When MoO2Cl2 adsorbed on bare Ag(111) (coverage 0.87 per nm², intact) is calculated with r2SCAN+rVV10, the shortest interfacial Mo-Ag bond, adsorbate Mo to substrate Ag is 2.85 angstrom, the shortest interfacial Cl-Ag bond, adsorbate Cl to substrate Ag is 2.71 angstrom, the shortest interfacial O-Ag bond, adsorbate O to substrate Ag is 2.38 angstrom, the maximum change in Mo–Cl bond length upon adsorption is 0.344 angstrom and the maximum change in Mo–O bond length upon adsorption is 0.049 angstrom.